Simulation summary

formula  method  remark  result
Pm-3m Mg3NF3(100) on F-43m AlSb(110)  r2SCAN+rVV10  -  work of separation 0.76 J/m²; shortest distance across 1.96 Å; interface dipole -2.02 eV
two-layer Sb2Se2S slab  r2SCAN+rVV10  -  normal stiffness 41.0 GPa/nm; shear stiffness 15.7 GPa/nm; gap between the layers' outermost nuclei 2.816 Å
tetragonal MoO2 (100) on a Li2Te (110) substrate  r2SCAN+rVV10  -  shortest distance across 1.82 Å; interface dipole 1.98 eV
Ni(111) on TeO2(101) (paratellurite structure)  r2SCAN+rVV10  -  spacing 1.55 Å
Hg0.0625Cd0.125Mg0.8125S0.3125Te0.6875/Hg0.3125Zn0.4375Mg0.25Te on Zn0.3125Mg0.6875Te(001)  HSE06 + SOC  -  electron barrier from the first layer into the second -0.257 eV; hole barrier from the first layer into the second -0.654 eV; calculated first layer's gap 2.171 eV; calculated second layer's gap 1.260 eV
I-42d MgGeP2(001) on P-4m2 InGaP2(001) [zincblende (100)]  HSE  not checked against measurements  valence offset (film less substrate) -0.27 eV; conduction offset (film less substrate) 0.02 eV
TaAs2 (20-1) on a Ga2AsP (100) [zincblende (110)] substrate  r2SCAN+rVV10  -  shortest distance across 2.33 Å; interface dipole 0.97 eV
largely disordered AuCd/amorphous HfO2, interfacial oxygen 2 nm⁻²  r2SCAN with HSE06 band edges  a learned potential made the glass; doubtful  hole barrier 3.303 eV
CoSn2–Ga2AsSb (001) interface  r2SCAN with HSE06 band edges  this method failed its lab check  electron barrier 0.19 eV; hole barrier 0.23 eV
P63/mmc Hf2S(0001) on I-42m Cu2CdGeSe4(001)  r2SCAN+rVV10  this method failed a lab check: work of separation  work of separation 3.20 J/m²
YH2 (111) on a MnIr (110) substrate  r2SCAN+rVV10  -  work of separation 2.74 J/m²; shortest distance across 1.70 Å; contact potential -1.96 eV
crystalline NbTiN2 on amorphous HfO2  r2SCAN with HSE06 band edges  a learned potential made the glass; doubtful  hole barrier 4.357 eV